## LiCd2GaS4 (space group I-42m)
LDA results
C13: 49.56 GPa
C33: 71.53 GPa
C44: 29.64 GPa
Hill-averaged Poisson ratio: 0.343
longitudinal sound velocity v_l (polycrystalline): 4.465 km s⁻¹
polycrystalline shear wave velocity: 2.182 km s⁻¹

## CsMg₄PAs₂ (space group P4/mmm, no. 123)
vdW-DF3-opt1 results
C13: 12.68 GPa
C33: 45.02 GPa
C44: 15.40 GPa
Hill-averaged Poisson ratio: 0.209
longitudinal sound velocity v_l (polycrystalline): 4.309 km s⁻¹
polycrystalline shear wave velocity: 2.613 km s⁻¹

## Li₂BaCaAs₂ (space group P3̄m1, no. 164)
LDA results
C13: 27.19 GPa
C33: 76.31 GPa
C44: 38.42 GPa
Hill-averaged Poisson ratio: 0.196
longitudinal sound velocity v_l (polycrystalline): 4.728 km s⁻¹
polycrystalline shear wave velocity: 2.906 km s⁻¹

## Ga₄PAs₂Sb (space group P4̄m2, no. 115)
GGA-PBEsol results
C13: 48.09 GPa
C33: 105.3 GPa
C44: 50.52 GPa
Hill-averaged Poisson ratio: 0.248
Vickers hardness H_V from an empirical formula: 6.178 GPa
longitudinal sound velocity v_l (polycrystalline): 4.858 km s⁻¹